Calculated properties

Formula & Space group & System & Functional & Remark & Result \\
\hline
baddeleyite-type hafnium dioxide & - & complex formed by a Mg-for-Hf substitution and a W-for-Hf substitution, charge -1, spin 1/2, about C1 symmetry, nucleus: Mg with 7 O at 2.04 to 2.46 Å, part of the defect, 3.19 Å from the atom with the most spin & HSE06 & the isotropic part lacks core polarization & isotropic HFCC of magnesium-25 -1.73 MHz; ²⁵Mg axial hyperfine parameter b (A∥ = a + 2b) -0.18 MHz \\
4H-carborundum & - & complex formed by a B-for-Si substitution and a Ga-for-Si substitution, 4H polytype, charge -1, C1 symmetry, local vibrational mode: the highest of 3, in a phonon gap & RPBE at r²SCAN's lattice & its lab check passed, but had no case like this & harmonic frequency calculated in the 96-atom host supercell with one k-point 693 cm⁻¹ \\
B-Nb2O5 & C2/c & interstitial K & DD-RSH-CAM & a lower state may be missing; not converged with the cell's size; this method missed its lab check on levels & PL band width W(300 K) for hole capture by the 0 state 0.62 eV \\
loss of one H atom from adsorbed AlH(CH$_{3}$)Cl to the surface, forming Al(CH$_{3}$)Cl* and H*, on Al-terminated NiAl(100) & - & - & optB88-vdW//rev-vdW-DF2 & the same calculation in rev-vdW-DF2 missed its lab check & activation barrier relative to the adsorbed reactant 0.34 eV; transition-state level on the energy profile, with the gas-phase reactant as zero -2.22 eV \\